Calculated properties

formula & symmetry & system & theory & remark & result \\
\hline
Sc2WBiO8 & Cmmm & (010) surface, 10.3 Å film & WC & - & density of states within about 0.2 eV of the Fermi energy 0.114 states/eV per atom \\
ordered Ba$_{0.5}$Sr$_{0.25}$Ca$_{0.25}$ & R3m & - & rev-vdW-DF2 & - & density of states within about 0.2 eV of the Fermi energy 1.303 states/eV per atom; mean Fermi speed 2.452 10⁵ m/s \\
Hf$_2$NbGa & P4/mmm & (1 1 0) facet, 9.7 Å slab & GGA-PBEsol & - & density of states within about 0.2 eV of the Fermi energy 1.187 states/eV per atom \\
Cs2BiF6 & Fm-3m & (111) surface, 21.5 Å film & r²SCAN & doubtful: the average over energy may be far from the value at the Fermi level itself, and can even change the other way & density of states within about 0.2 eV of the Fermi energy 0.548 states/eV per atom \\